First-principles data

We ran PBEsol on interstitial O at the asymmetric 52.2° grain boundary (3 -4 0)/(2 -11 10) (Σ75) in fcc Rh (site ranked 84 of 164 from the most stable by a learned potential, 0.92 solute atoms per nm²) (remark: not checked against measurements) and found that its segregation energy from its most stable site in bulk Rh (negative if bound) is -0.72 eV.